Simulation summary

Within DFT (PBEsol), the (112̄0) facet of Zr₂N₂Te [#194] (7.3-Å-thick slab) is found to have a surface energy per unit area of 1.18 J/m^2.

Within MACE-MPA-0 (machine-learned potential), the (100) facet of IrMg₂Si₂ [#127] (15.5-Å-thick slab) is found to have a surface energy per unit area of 1.18 J/m^2.

Within DFT (PBEsol), the (101̄0) facet of AlInAg₂Sc₄ [#166] (5.6-Å-thick slab) is found to have a surface energy per unit area of 1.39 J/m^2.

Within BEEF-vdW, the (100) facet of Nb₂ScSi₂ [#127] (6.9-Å-thick slab) (remark: doubtful: it includes the strain energy of another functional's geometry) is found to have a surface energy per unit area of 2.61 J/m^2.

Within rev-vdW-DF2, the (100) facet of SnRu₂Mg₂ [#127] (9.9-Å-thick slab) (remark: doubtful: it includes the strain energy of another functional's geometry) is found to have a surface energy per unit area of 1.55 J/m^2.

The (100) facet of ordered AlAs₀.₂Sb₀.₈ [#44] (4.3-Å-thick slab) was studied in MACE-MPA-0 (machine-learned potential), where its surface energy per unit area equals 0.47 J/m^2.

The (112̄0) facet of Zn₂MgSr [#166] (9.2-Å-thick slab) was studied in r2SCAN meta-GGA (remark: doubtful: it includes the strain energy of another functional's geometry), where its surface energy per unit area equals 0.74 J/m^2.

The (100) facet of Pt₂YSi [#62] (7.3-Å-thick slab) was studied in DFT (PBEsol), where its surface energy per unit area equals 1.99 J/m^2.

Within DFT (PBEsol), the (001) facet of InCu₃Au [#74] (6.4-Å-thick slab) is found to have a surface energy per unit area of 1.34 J/m^2.

Within DFT-LDA, the (100) facet of AuTa₂ [#69] (9.1-Å-thick slab) (remark: doubtful: it includes the strain energy of another functional's geometry) is found to have a surface energy per unit area of 2.70 J/m^2.

Within DFT (PBEsol), the (101̄1) facet of Ag₃Au₂ [#166] (9.9-Å-thick slab) is found to have a surface energy per unit area of 1.18 J/m^2.

The (010) facet of Al₃PtRhRu [#38] (8.3-Å-thick slab) was studied in HSEsol (remark: doubtful: it includes the strain energy of another functional's geometry), where its surface energy per unit area equals 2.43 J/m^2.